Compound, System, Method, Remark, Result
O2(ads) → 2 O(ads) on Cp-covered Ru(0001) (1.3 Cp nm⁻²), 1.59 nm² of surface per periodic cell, harmonic transition-state theory on rev-vdW-DF2, this method missed its lab check on clean surfaces' barriers; any barrier to entering the layer is left out, "log10 of the reactive uptake coefficient at 300 °C, excluding site blocking by the layer 0.0"
substitutional B impurity at a lattice site 0.7 Å beneath the (111) surface of Mo, -, rev-vdW-DF2, this method missed its lab check on pure metals, "energy change on replacing one molybdenum atom with boron drawn from gaseous BH3 less 3/2 H2, the removed atom going to solid molybdenum -0.58 eV; seg. energy (ref. like site at depth 5.2 Å, negative favors this site) -1.68 eV"